First-principles data

Q: What does r²SCAN give for InGaTeO6 [P312]?
A: The formation energy is -1.61 eV per atom.

Q: What does r2SCAN+rVV10 give for a hexagonal antiperovskite BiBa3N(10-10) slab?
A: The IP is 3.31 eV.